Simulation summary

Task: estimate the DFT-LDA result for Cd substituting for Ag (next to 6 Ag and 6 Pd) in Pd4Ag5 [I4/mmm] (1 in 15) (remark: doubtful).
Answer: D(E) averaged from about 0.4 eV below to about 0.4 eV above E_F 0.552 states/eV per atom

Q: What does DFT (PBEsol) give for a neutral V_{Zn} center (next to 14 Zn) in HfAgZn14 [Amm2, #38] (32-atom supercell)?
A: The D(E) averaged from about 0.4 eV below to about 0.4 eV above E_F is 0.300 states/eV per atom.

Q: What does r2SCAN+SOC give for a neutral V_{Zr} center (site 2 of 3) in Zr3TaWC5 [Cm, #8] (30-atom supercell)?
A: The D(E) averaged from about 0.4 eV below to about 0.4 eV above E_F is 0.305 states/eV per atom.

Task: estimate the HSE06 hybrid DFT result for a Co_{Pd} center in α-TiPd (doped with 12.5% cobalt) (remark: doubtful: the cells may differ in a second way, such as a distortion that only some of them made, so their differences needn't come from the stated change).
Answer: D(E) averaged from about 0.4 eV below to about 0.4 eV above E_F 0.663 states/eV per atom

Task: estimate the mBEEF result for a Ge_{Al} center (next to 2 Al, 6 Co and 4 Ni) in CoNiAl [I4_1md, #109] (doped with 25% germanium).
Answer: D(E) averaged from about 0.4 eV below to about 0.4 eV above E_F 0.533 states/eV per atom, spin polarization near the Fermi level -16.75 %, total spin moment per cell 6.548 μB and maximum site-projected spin moment 1.724 μB

Task: estimate the HSE06 hybrid DFT result for Rh2PdAl3 [P4/mmm, #123].
Answer: D(E) averaged from about 0.4 eV below to about 0.4 eV above E_F 0.236 states/eV per atom

Q: What does DFT (PBEsol) give for a Ge_{Bi} center (site 1 of 2) in Ba2Bi2O7 [Imma, #74] (substituted fraction x = 1/8)?
A: The D(E) averaged from about 0.4 eV below to about 0.4 eV above E_F is 0.322 states/eV per atom.

Q: What does HSE06 hybrid DFT give for a Zr_{Au} center in Nb3Au [Pm-3n, #223] (doped with 6.25% zirconium)?
A: The D(E) averaged from about 0.4 eV below to about 0.4 eV above E_F is 0.955 states/eV per atom.